crystal & symmetry & system & theory & remark & result \\
\hline
Ti2SbP & P63/mmc & - & r²SCAN & - & density of states N(E) averaged over approximately E_F ± 0.2 eV 0.355 states/eV per atom \\
YHfPt4Ge2 & P-6m2 & - & GGA-PBEsol & - & density of states N(E) averaged over approximately E_F ± 0.2 eV 0.192 states/eV per atom; Hill shear modulus 67.43 GPa; VRH-averaged elastic modulus E 179.0 GPa; second-order elastic constant C11 276.1 GPa; second-order elastic constant C12 167.8 GPa; second-order elastic constant C13 101.1 GPa \\
SiSrZn & No. 194 & - & DFT-LDA & - & density of states N(E) averaged over approximately E_F ± 0.2 eV 0.247 states/eV per atom \\
GeHfS₂ & No. 166 & lattice parameters set to HfSnS₂ values & r²SCAN & - & density of states N(E) averaged over approximately E_F ± 0.2 eV 0.452 states/eV per atom; mean magnitude of the group velocity on the Fermi surface 6.393 10⁵ m/s; intraband plasma frequency ω_p (isotropic average) 4.800 eV; in-plane Drude plasma frequency 5.357 eV; unscreened plasma frequency along c 3.424 eV; direction-averaged ρλ 14.78 10⁻¹⁶ Ω m² \\
AlHfNi₆ & No. 187 & - & HSE12 & - & density of states N(E) averaged over approximately E_F ± 0.2 eV 0.178 states/eV per atom \\
AgScTa & No. 129 & - & HSE & - & density of states N(E) averaged over approximately E_F ± 0.2 eV 0.434 states/eV per atom \\
In₂Pt₂Sr & No. 139 & - & HSEsol & - & density of states N(E) averaged over approximately E_F ± 0.2 eV 0.424 states/eV per atom \\
CuLa₂Si & No. 225 & - & r2SCAN+D3(BJ) & - & density of states N(E) averaged over approximately E_F ± 0.2 eV 0.843 states/eV per atom; mean magnitude of the group velocity on the Fermi surface 2.740 10⁵ m/s \\
CoMo₂Ti₃ & No. 123 & - & PBEsol+SOC & - & density of states N(E) averaged over approximately E_F ± 0.2 eV 1.115 states/eV per atom; largest local spin magnetic moment μ_spin 0.480 μ_B; magnitude of the largest atomic orbital magnetic moment 0.026 μ_B \\
CuPd₂Zn₅ & No. 139 & - & GGA-PBEsol & - & density of states N(E) averaged over approximately E_F ± 0.2 eV 0.324 states/eV per atom \\
Cd₆PdPtSr₂ & No. 38 & - & r2SCAN+SOC & doubtful & density of states N(E) averaged over approximately E_F ± 0.2 eV 0.467 states/eV per atom \\
CHf₃O₂ & No. 71 & (001)-plane biaxial strain: +2% & GGA-PBEsol & - & density of states N(E) averaged over approximately E_F ± 0.2 eV 0.343 states/eV per atom; strain energy E_s 8.651 meV atom⁻¹; half-trace of the in-plane stress tensor (compression negative) 5.591 GPa \\
AlAsBSb & No. 25 & under biaxial strain of +1% in the (001) plane, other dimensions fixed & GGA-PBEsol & - & density of states N(E) averaged over approximately E_F ± 0.2 eV 0.072 states/eV per atom; strain energy E_s 2.203 meV atom⁻¹; half-trace of the in-plane stress tensor (compression negative) 1.718 GPa \\
GaIrRhZn & No. 216 & (110)-plane biaxial strain: +3% & optB86b-vdW & - & density of states N(E) averaged over approximately E_F ± 0.2 eV 0.272 states/eV per atom; mean magnitude of the group velocity on the Fermi surface 8.322 10⁵ m/s; strain energy E_s 24.26 meV atom⁻¹; half-trace of the in-plane stress tensor (compression negative) 9.047 GPa \\
Mg₂Mn₂Ti & No. 139 & - & mBEEF & doubtful & density of states N(E) averaged over approximately E_F ± 0.2 eV 0.600 states/eV per atom; spin polarization ratio near the Fermi energy -20.79 %; largest local spin magnetic moment μ_spin 3.646 μ_B \\
Cu₂NiW & No. 123 & lattice parameters set to WRu₂Ni values & GGA-PBEsol & - & density of states N(E) averaged over approximately E_F ± 0.2 eV 1.295 states/eV per atom; mean magnitude of the group velocity on the Fermi surface 2.081 10⁵ m/s; spin polarization ratio near the Fermi energy -23.75 %; largest local spin magnetic moment μ_spin 0.882 μ_B \\